When In2AsP with a thickness of 1 µm and a doping concentration of 2 × 10¹⁵ cm⁻³ is calculated with PBE phonon scattering with HSE06-matched bands in an energy-diffusion equation, the electron drift velocity under breakdown conditions is 0.456 10⁷ cm/s.
We ran PBE phonon scattering with HSE06-matched bands in an energy-diffusion equation on 2.5 µm of AlGa3P4, doped to 8e15 cm⁻³ and found that its electron drift velocity under breakdown conditions is 0.663 10⁷ cm/s.
We ran PBE phonon scattering with HSE06-matched bands in an energy-diffusion equation on 1.8-µm-thick GaP doped at 1×10¹⁶ cm⁻³ and found that its electron drift velocity under breakdown conditions is 0.694 10⁷ cm/s.